First-principles data

Stillinger-Weber (force field) predicts that zinc-blende ZnS (-1% equibiaxial strain in (111)) has an energy relative to the unstrained cell of 1.400 meV/atom and a mean in-plane stress, positive in tension of -1.175 GPa.
r2SCAN predicts that SnSi2O6 in C222 has a calculated smallest direct gap of 3.748 eV.
SevenNet-0 (machine-learned potential) predicts that ordered Hg0.25Zn0.75S0.5Se0.5 in P3m1 has a formation energy of -0.6 eV per atom.
PBEsol predicts that V2ScN2Br in P-6m2 ([1-100] axis strained by +4.5%, remaining dimensions unchanged) has a density of states within about 0.2 eV of the Fermi level of 0.779 states/eV per atom, an energy relative to the unstrained cell of 20.96 meV/atom and a uniaxial stress, positive in tension of 11.22 GPa.
LDA predicts that LiSbO2 in P3m1 has a volume of 14 Å³ per atom.
PBE gives Cu3Au-type InPt3 a formation energy of -0.3 eV per atom.
HSE06 gives PbMgSeTe in R3m (on the lattice of PbCdSeTe) a calculated band gap of 0.9 eV.
rev-vdW-DF2 predicts that MnPS3 in C2/m (+1% biaxial strain in the (001) plane) has a volume of 20 Å³ per atom.
r2SCAN predicts that SiC in Cm has a lattice constant a of 16.20 Å, a lattice constant b of 3.085 Å, a lattice constant c of 5.428 Å, a density of 3.121 g/cm³, a mean distance to the nearest neighbour of 1.826 Å and a β of the conventional cell of 109.3 °. Experimentally, SiC (moissanite, P63mc) has a density of 3.22 g/cm³ (synthetic).
r2SCAN predicts that Ag2NiPd in Pmmm (+0.8% equibiaxial strain in (010)) (remark: doubtful) has a density of states within about 0.2 eV of the Fermi level of 0.692 states/eV per atom and a spin polarisation near the Fermi level of -56.59 %.
PET-OMAD-S (machine-learned potential) predicts that ordered Mg0.25Cd0.25Zn0.5O in P3m1 (-2% axial strain in the [11-20] direction) has a volume of 13 Å³ per atom.
PBEsol gives RuNbSr2O6 in P4/mcc a net magnetic moment of 0.1 μB per atom.
HSE06 gives double perovskite InAgCs2F6 a calculated band gap of 4.1 eV.
HSE06 gives ordered Mg0.5Hg0.5In2S4 in F-43m (+1.5% equibiaxial strain in (110)) a calculated smallest direct gap of 1.901 eV.
SevenNet-l3i5 (machine-learned potential) gives BaCuPbO4 in I4mm (remark: without LO-TO splitting) a highest zone-center phonon frequency of 482 cm⁻¹.
MACE-MPA-0 (machine-learned potential) predicts that SnMgCSe in R3m ([11-20] axis strained by -2.4%, remaining dimensions unchanged) has a lowest optical phonon at the zone centre (negative if imaginary) of 87.85 cm⁻¹.